With r2SCAN+rVV10, we obtain for VHf2S2Se4 [C2] (remark: without LO-TO splitting) a maximum zone-center phonon frequency (no LO-TO splitting) of 319 1/cm.